Calculated properties

Within r2SCAN meta-GGA, an O atom (bonded to 4 In; 3.02 Å from the defect) at interstitial H (charge -1; as a hydroxyl; nearest metals In at 2.3 Å, In at 2.7 Å, In at 2.7 Å, In at 2.8 Å and In at 3.1 Å) in In₂O₃ in the amorphous state (remark: such values missed their lab check; a learned potential made the glass; it may ionize in a larger cell; metals trap two of the electrons, and in HSE06 such forms are almost never as stable as charge +1; includes a lasting rearrangement of the glass) is found to have a quadrupole coupling C_Q of ¹⁷O of 1.91 MHz and a field-gradient asymmetry η of 0.86.

A free-standing 1.22 nm thick (100) film of PtAl (P213) (10 atomic layers, both faces Al/Pt-terminated and cut 0.92 Å above the next Al/Pt layer, with 4.2 N atoms/nm² adsorbed in an ordered layer on the top face, 300 K, current along the more conductive in-plane <100> axis) was studied in r2SCAN meta-GGA (remark: not checked against measurements; the adsorbed layer is unstable against desorbing as molecules), where its ballistic conductance per width (Fermi level shifted by -0.2 eV) equals 3.66 G₀/nm, its ballistic conductance per width (Fermi level shifted by -0.1 eV) equals 3.46 G₀/nm, its ballistic conductance per width (Fermi level shifted by +0.1 eV) equals 4.52 G₀/nm and its ballistic conductance per width (Fermi level shifted by +0.2 eV) equals 5.05 G₀/nm.

C on O's site next to interstitial H in HfO2 (Pca21) (charge +3, at a 3-fold site of O, C1 symmetry, local vibrational mode: the 2nd highest of 5, a bend or wag of H across its bond to C) was studied in RPBE at r2SCAN's lattice, where its harmonic wavenumber equals 1318 cm-1.

Within r2SCAN meta-GGA, a Ga atom (bonded to 5 O; 3.47 Å from the defect) at an O vacancy (charge 0; the missing O was bonded to 1 Ga and 2 Zn; nearest metals Ga at 1.5 Å, Zn at 1.5 Å, Zn at 2.1 Å, Ga at 3.2 Å and Zn at 3.4 Å) in amorphous Ga-Zn mixed oxide with a molar Ga-to-Zn ratio of 1:2 (remark: not checked against measurements; a learned potential made the glass; with the core hole its sign may differ) is found to have an initial-state Ga 1s binding-energy shift (relative to its element's mean in the defect-free film) of -0.06 eV and an initial-state Ga 1s binding-energy shift (relative to the same atom without the defect) of -0.11 eV.

Within r2SCAN with HSE06 band edges, an interstitial Ta atom in hafnium silicate (No. 141) (remark: a lower state may be missing; spin-orbit coupling matters here, and is left out; less sure for a partly filled d or f shell; an unsure finite-size correction; the host's gap may be too narrow) is found to have a transition level above valence band (-4/-5) of 6.53 eV and a transition level below conduction band (-4/-5) of 0.72 eV.

Within r2SCAN meta-GGA, interstitial O paired with Cu substituting for Ru in ruthenium (No. 194) (96-site supercell) (remark: not checked against measurements; the interaction reaches far, so further shells and periodic images may matter; only an order of magnitude, with no vibrational entropy) is found to have a log10 of the equilibrium pairing constant (the pairs' concentration over the product of the lone atoms', all per host atom, in dilute solution at 100 °C) of 7.1 and a log10 of the equilibrium pairing constant (the pairs' concentration over the product of the lone atoms', all per host atom, in dilute solution at 400 °C) of 3.9.

Within optB88-vdW//rev-vdW-DF2, SiHCl₂ on Si-terminated tetragonal WSi₂(112) with 6.4 preadsorbed Br atoms per nm² (1.24 nm² cell) (remark: the same calculation in rev-vdW-DF2 missed its lab check on clean surfaces; the surface itself rearranges; the layer rearranges into a higher form than its reference, and a lower one may exist; the layer has a lower arrangement that the search missed) is found to have a formation energy (against HCl(g), SiH4(g) and H2(g)) of -1.63 eV.

layered hexagonal (held flat) Zn0.67Mg0.33O with Sn on 4.17% of the cation sites and compensating vacancies on 4.17% of the cation sites (stress-free, one quasi-random Zn28Mg16Sn2O48 cell) was studied in r2SCAN+rVV10 (remark: not checked against measurements), where its lattice constant a equals 3.449 Å and its lattice constant c equals 4.359 Å.

the elementary step Mo(NH₃)P(PF₃)₂* → MoP(PF₃)₂* + NH₃* on the Mo/N termination of β-Mo₂N(001) was studied in optB88-vdW//rev-vdW-DF2 (remark: this method puts whole depositions too far uphill; the program warned about an electronic state), where its reaction energy (each species adsorbed separately) equals 0.24 eV.

A Zn atom (bonded to 3 O and 1 H; to 4 O without the defect; 1.67 Å from the defect) at interstitial H (charge -1; as H on metal; nearest metals Zn at 1.6 Å, Zn at 1.7 Å, Zn at 2.8 Å, Zn at 3.1 Å and Zn at 3.2 Å) in amorphous Ga-Zn mixed oxide with a molar Ga-to-Zn ratio of 1:5 was studied in r2SCAN meta-GGA (remark: such values missed their lab check; a learned potential made the glass; usually not the lowest form at this charge; includes a lasting rearrangement of the glass), where its quadrupole coupling C_Q of ⁶⁷Zn equals 25.0 MHz and its field-gradient asymmetry η equals 0.64.

Within rev-vdW-DF2, SiHI₂ adsorbate on the Si-terminated (011) surface of PtSi (axis setting b < a < c) precovered with 10.1 F atoms per nm² (1.58 nm² cell) (remark: the surface itself rearranges; the layer rearranges into a lower form than its reference; an adsorbed state may be short-lived; the layer has a lower arrangement that the search missed; may include a further rebuilding of the surface) is found to have a shortest bond from adsorbate Si to surface Si of 2.43 Å, a longest I-Si bond length within the adsorbate of 2.45 Å and a Si-H bond length within the adsorbate of 1.49 Å.

The S-Zr pair (S_{O}–Zr_{Si}) in α-quartz silica (net spin 1 μB at charge +3 and 0 μB at charge +2, in a metastable form at charge +3) was studied in DD-r2SCAN (remark: it has rearranged away from the named sites; an unsure charge correction), where its mass-weighted displacement ΔQ between the charge states (+3/+2) equals 2.87 amu^½ Å and its largest displacement of an atom between the charge states (+3/+2) equals 0.26 Å.

Within optB88-vdW//rev-vdW-DF2, Al(Me-amd)(CH3)2 adsorbed on Al/Cu-terminated θ-CuAl2(101) (Me-amd: N,N'-dimethylacetamidinate) (remark: the same calculation in rev-vdW-DF2 missed its lab check on binding energies) is found to have a harmonic free energy of adsorption at 10 Pa (200 °C) of 0.08 eV, a harmonic free energy of adsorption at 10 Pa (300 °C) of 0.39 eV and a harmonic free energy of adsorption at 10 Pa (400 °C) of 0.70 eV.

Within HSE06 on r2SCAN geometries, a Ga atom (neighbours O at 1.83, 1.84 and 1.87 Å; nearest metal Ga at 2.71 Å; 1.72 Å from the defect) with the most spin in its sphere at an O vacancy (charge +1; the missing O was bonded to 2 Ga and 1 Zn; nearest metals Ga at 1.7 Å, Ga at 1.7 Å, Zn at 2.1 Å, Zn at 3.6 Å and Zn at 3.8 Å) in amorphous Ga-Zn mixed oxide with a molar Ga-to-Zn ratio of 2:1 (remark: not checked against measurements; a learned potential made the glass; this method's Ga and In couplings were 30 to 70% too small in two measured radicals; the isotropic part lacks core polarization; this form is never the stable one in HSE06) is found to have an isotropic ⁶⁹Ga hyperfine coupling of 1222 MHz, a principal ⁶⁹Ga hyperfine value (smallest in size) of 1160 MHz, a principal ⁶⁹Ga hyperfine value (middle in size) of 1163 MHz and a principal ⁶⁹Ga hyperfine value (largest in size) of 1344 MHz.

Within PBEsol ΔSCF on r2SCAN+rVV10 geometries, an O atom (bonded to H, and to 2 Pt of the surface) of intact adsorbed OH on clean Pt(111) (coverage 0.94 per nm²) (remark: not checked against measurements) is found to have a core-level O 1s binding-energy shift (relative to O bonded to 2 H in gaseous H2O, after adding the adsorbate-free surface's work function) of -3.47 eV.

A substitutional Y dopant in tungsten (No. 229) was studied in PBEsol on r2SCAN geometries (remark: not checked against measurements), where its solution energy (against bulk Y) equals 1.89 eV.